Calculated properties

Compound  Case  Theory  Remark  Result
(101) surface of α-cristobalite SiO2 with 4.9 Q³ silanols/nm²  band of the wag of CH2 bonded to two C (mixed with the twist of CH2 bonded to two C; C-C stretch of CH2 bonded to two C; the lower in wavenumber of 2 such; one mode per cell) at the reacting site after the step Ru(chd)(CO)3 → Ru(chd)(CO)2* + CO (chd = 1,3-cyclohexadiene), computational cell 1.6 nm² in area  rev-vdW-DF2  such values missed their lab check in r2SCAN+rVV10; the product may have lower forms  harmonic wavenumber 1237 cm-1
the reaction H2* → 2 H* on Mo(110) precovered with 1.7 acac per nm²  1.75 nm² cell, acac: acetylacetonate  optB88-vdW//rev-vdW-DF2  the same calculation in rev-vdW-DF2 missed its lab check on clean surfaces' barriers; the search may have missed a lower arrangement of the layer  activation barrier from the adsorbed reactant 0.13 eV; reverse activation barrier from the separately adsorbed products 1.24 eV; energy of the transition state relative to the gas-phase reactant -0.24 eV
perovskite BaTiO3 with 2 K for Ba and 2 Nb for Ti in 8 formula units  one quasi-random cell, stress-free  GGA-PBEsol  not checked against measurements  energy relative to 0.75 perovskite BaTiO3 + 0.25 perovskite KNbO3 32.7 meV per formula unit
an extra Ag atom in hydrogenated amorphous silicon carbide (SiC:H) with 42% H  mean over cells' lowest sites  r²SCAN  not checked against measurements; the glass is a bond-switching model  transition level above valence band (+1/0) 1.23 eV; transition level above valence band (0/-1) 1.35 eV